DFT results

## ZnCd₂CaS₄ (space group R3m)
GGA-PBEsol results
remark: doubtful: the cell is unstable against strain in DFT
elastic tensor component C11: 76.32 GPa
elastic tensor component C12: 47.29 GPa
elastic tensor component C13: 40.69 GPa
elastic tensor component C33: 99.38 GPa
elastic tensor component C44: -6.69 GPa

## RhAgZnH₆ (space group F4̄3m)
PET-OMAD-S (machine-learned potential) results
elastic tensor component C11: 114.6 GPa
elastic tensor component C12: 88.14 GPa
elastic tensor component C44: -5.63 GPa

## Al₂Ag₃Zn₃ (space group P6̄2m)
GGA-PBEsol results
remark: doubtful: the cell is unstable against strain in DFT
elastic tensor component C11: 60.82 GPa
elastic tensor component C12: 139.0 GPa
elastic tensor component C13: 68.03 GPa
elastic tensor component C33: 138.3 GPa
elastic tensor component C44: 5.59 GPa

## Al₂CaS₄ (space group P4̄2m)
MACE-MPA-0 (machine-learned potential) results
elastic tensor component C11: 57.70 GPa
elastic tensor component C12: 50.48 GPa
elastic tensor component C13: 32.21 GPa
elastic tensor component C33: 74.98 GPa
elastic tensor component C44: -0.96 GPa

## MgSrF₄ (space group I4₁/a)
GGA-PBEsol results
remark: doubtful: the cell is unstable against strain in DFT
elastic tensor component C11: 100.0 GPa
elastic tensor component C12: 60.14 GPa
elastic tensor component C13: 37.95 GPa
elastic tensor component C33: 91.03 GPa
elastic tensor component C44: 19.55 GPa

## Cu3Ga2Al (space group P4/mmm)
MACE-MPA-0 (machine-learned potential) results
elastic tensor component C11: 82.47 GPa
elastic tensor component C12: 98.87 GPa
elastic tensor component C13: 77.50 GPa
elastic tensor component C33: 159.2 GPa
elastic tensor component C44: 41.52 GPa

## ordered Sn₀.₆Ge₀.₄ (space group R3m)
GFN1-xTB (tight binding) results
elastic tensor component C11: 71.45 GPa
elastic tensor component C12: 70.90 GPa
elastic tensor component C13: 49.30 GPa
elastic tensor component C33: 87.27 GPa
elastic tensor component C44: 14.44 GPa

## Ga₅AuZr₃ (space group P6̄2m)
PET-OMat-S (machine-learned potential) results
elastic tensor component C11: 99.52 GPa
elastic tensor component C12: 108.5 GPa
elastic tensor component C13: 92.60 GPa
elastic tensor component C33: 147.5 GPa
elastic tensor component C44: 49.02 GPa

## NbCs₃SeTe₃ (space group R3m)
PET-OMat-S (machine-learned potential) results
elastic tensor component C11: 12.47 GPa
elastic tensor component C12: 7.17 GPa
elastic tensor component C13: 7.19 GPa
elastic tensor component C33: 17.36 GPa
elastic tensor component C44: 4.21 GPa

## VAuO₃ (space group R3̄)
BLYP results
remark: doubtful: the cell is unstable against strain in DFT
elastic tensor component C11: 157.8 GPa
elastic tensor component C12: 96.63 GPa
elastic tensor component C13: 59.96 GPa
elastic tensor component C33: 108.3 GPa
elastic tensor component C44: -11.49 GPa

## NiPd (space group Pm3̄m)
PET-OMat-S (machine-learned potential) results
remark: doubtful: the cell is unstable against strain in DFT
elastic tensor component C11: 147.2 GPa
elastic tensor component C12: 181.7 GPa
elastic tensor component C44: 118.2 GPa

## Zr₂Y₃N₄ (space group P3̄m1)
PET-OMAD-S (machine-learned potential) results
elastic tensor component C11: 284.3 GPa
elastic tensor component C12: 70.66 GPa
elastic tensor component C13: 54.31 GPa
elastic tensor component C33: 198.4 GPa
elastic tensor component C44: -7.18 GPa

## Sn₂In₇ (space group P3̄1m)
PET-OMat-S (machine-learned potential) results
elastic tensor component C11: 49.07 GPa
elastic tensor component C12: 36.33 GPa
elastic tensor component C13: 27.11 GPa
elastic tensor component C33: 52.95 GPa
elastic tensor component C44: 3.52 GPa

## InAu₂PdSb (space group P3m1)
MACE-MPA-0 (machine-learned potential) results
remark: doubtful: it relaxed to a cell whose proportions differ from the given one's by over 8%
elastic tensor component C11: 90.25 GPa
elastic tensor component C12: 77.43 GPa
elastic tensor component C13: 74.23 GPa
elastic tensor component C33: 73.30 GPa
elastic tensor component C44: 22.65 GPa

## SbB₃P₂As₂ (space group P3m1)
SevenNet-l3i5 (machine-learned potential) results
elastic tensor component C11: 170.2 GPa
elastic tensor component C12: 84.78 GPa
elastic tensor component C13: -4.11 GPa
elastic tensor component C33: 72.23 GPa
elastic tensor component C44: -227.2 GPa

## AgLiO (space group F4̄3m)
MACE-MPA-0+D3(BJ) (machine-learned potential) results
remark: doubtful: the cell is unstable against strain in DFT
elastic tensor component C11: 136.6 GPa
elastic tensor component C12: 55.57 GPa
elastic tensor component C44: -82.48 GPa

## GaZnSrGe₂ (space group I4̄m2)
PET-MAD-S 1.6 (machine-learned potential) results
remark: doubtful: it relaxed to a cell whose proportions differ from the given one's by over 8%
elastic tensor component C11: 56.38 GPa
elastic tensor component C12: 62.20 GPa
elastic tensor component C13: 41.87 GPa
elastic tensor component C33: 50.12 GPa
elastic tensor component C44: 15.30 GPa

## Sr₂MgSb₂ (space group P3̄m1)
PET-OMAD-S (machine-learned potential) results
remark: doubtful: the cell is unstable against strain in DFT
elastic tensor component C11: 37.89 GPa
elastic tensor component C12: 40.81 GPa
elastic tensor component C13: 17.18 GPa
elastic tensor component C33: 62.07 GPa
elastic tensor component C44: 15.92 GPa

## Nb2As (space group I4/mmm)
HISS results
remark: doubtful: the cell is unstable against strain in DFT
elastic tensor component C11: 184.1 GPa
elastic tensor component C12: 237.3 GPa
elastic tensor component C13: 144.9 GPa
elastic tensor component C33: 398.1 GPa
elastic tensor component C44: 73.41 GPa

## AlHfSc (space group P4/nmm)
PET-OMat-S (machine-learned potential) results
elastic tensor component C11: 72.15 GPa
elastic tensor component C12: 82.15 GPa
elastic tensor component C13: 47.96 GPa
elastic tensor component C33: 137.8 GPa
elastic tensor component C44: 9.73 GPa

## Sc₂Ba₂P₂O (space group I4/mmm)
SevenNet-l3i5 (machine-learned potential) results
elastic tensor component C11: 121.4 GPa
elastic tensor component C12: 41.37 GPa
elastic tensor component C13: -0.07 GPa
elastic tensor component C33: -0.41 GPa
elastic tensor component C44: -0.06 GPa

## ZnPtAs (space group F-43m)
PET-OMat-S (machine-learned potential) results
elastic tensor component C11: 117.2 GPa
elastic tensor component C12: 117.5 GPa
elastic tensor component C44: 11.62 GPa

## In3Ga2P3Bi2 (space group R3m)
MACE-MPA-0 (machine-learned potential) results
elastic tensor component C11: 48.64 GPa
elastic tensor component C12: 23.82 GPa
elastic tensor component C13: 19.52 GPa
elastic tensor component C33: 48.12 GPa
elastic tensor component C44: -1.18 GPa

## GaPdV₂ (space group P4/mmm)
MACE-MPA-0 (machine-learned potential) results
elastic tensor component C11: 167.9 GPa
elastic tensor component C12: 178.1 GPa
elastic tensor component C13: 131.1 GPa
elastic tensor component C33: 278.2 GPa
elastic tensor component C44: 91.09 GPa

## CuRuMo₂ (space group Fm3̄m)
HSE results
remark: doubtful: the cell is unstable against strain in DFT
elastic tensor component C11: 207.5 GPa
elastic tensor component C12: 288.9 GPa
elastic tensor component C44: 84.33 GPa

## GaLuRb₂Br₆ (space group R3̄)
HSE results
remark: doubtful: the cell is unstable against strain in DFT
elastic tensor component C11: 23.20 GPa
elastic tensor component C12: 14.70 GPa
elastic tensor component C13: 9.84 GPa
elastic tensor component C33: 16.51 GPa
elastic tensor component C44: 0.35 GPa

## Ag₂BaCl₈ (space group I422)
r²SCAN results
elastic tensor component C11: 23.65 GPa
elastic tensor component C12: 13.47 GPa
elastic tensor component C13: 11.49 GPa
elastic tensor component C33: 25.29 GPa
elastic tensor component C44: 0.28 GPa

## InZnPtMg (space group F4̄3m)
GGA-PBEsol results
remark: doubtful: the cell is unstable against strain in DFT
elastic tensor component C11: 91.41 GPa
elastic tensor component C12: 110.8 GPa
elastic tensor component C44: 56.21 GPa

## ordered Mg₀.₅Zn₀.₅PbSe₂ (space group P4̄2m)
GGA-PBEsol results
remark: doubtful: the cell is unstable against strain in DFT
elastic tensor component C11: 44.99 GPa
elastic tensor component C12: 36.99 GPa
elastic tensor component C13: 40.33 GPa
elastic tensor component C33: 60.90 GPa
elastic tensor component C44: -20.92 GPa

## Ba₃BN₃ (space group P4/mmm)
PET-MAD-S 1.6 (machine-learned potential) results
remark: doubtful: the cell is unstable against strain in DFT
elastic tensor component C11: 98.60 GPa
elastic tensor component C12: 31.17 GPa
elastic tensor component C13: 35.67 GPa
elastic tensor component C33: 125.7 GPa
elastic tensor component C44: -4.02 GPa

## AgIrTi₂ (space group P4/mmm)
MACE-MPA-0 (machine-learned potential) results
elastic tensor component C11: 267.3 GPa
elastic tensor component C12: 106.9 GPa
elastic tensor component C13: 135.0 GPa
elastic tensor component C33: 173.8 GPa
elastic tensor component C44: 51.05 GPa

## CuNiNb (space group I4mm)
GGA-PBEsol results
remark: doubtful: the cell is unstable against strain in DFT
elastic tensor component C11: 202.3 GPa
elastic tensor component C12: 221.1 GPa
elastic tensor component C13: 170.8 GPa
elastic tensor component C33: 308.9 GPa
elastic tensor component C44: 81.89 GPa